Calculated properties

PET-OMat-S (machine-learned potential) predicts that the tetragonal Ti2Ge (001) surface (I4/mmm, No. 139) (21.4 Å thick) has a surface energy of 1.4 J/m2.
HISS predicts that the (110) surface of SrMg4 (I4/m) (15.2 Å film) (remark: doubtful: it includes the strain energy of another functional's geometry) has a surface energy of 0.7 J/m2.
MACE-MPA-0 (machine-learned potential) predicts that the rhombohedral AuPd2Ba (11-20) surface (R-3m, No. 166) (11.6 Å thick) has a surface energy of 0.7 J/m2.
r2SCAN gives the (110) surface of HfZr2Cu (P4/mmm) (6.7 Å film) a surface energy of 1.8 J/m2.
r²SCAN+SOC gives the monoclinic NbZr5C5 (100) surface (C2/m, No. 12) (4.9 Å thick) (remark: doubtful: it includes the strain energy of another functional's geometry) a surface energy of 3.7 J/m2.
HSE06 predicts that the tetragonal Y4N3 (100) surface (I4/mmm, No. 139) (7.3 Å thick) (remark: doubtful: it includes the strain energy of another functional's geometry) has a surface energy of 1.0 J/m2.
HSE06 gives the trigonal Cu4Ca3Sr (11-20) surface (P3m1, No. 156) (6.2 Å thick) (remark: doubtful: it includes the strain energy of another functional's geometry) a surface energy of 0.7 J/m2.
r2SCAN gives the trigonal Al2CeGe2 (11-20) surface (P-3m1, No. 164) (8.5 Å thick) (remark: doubtful: it includes the strain energy of another functional's geometry) a surface energy of 1.0 J/m2.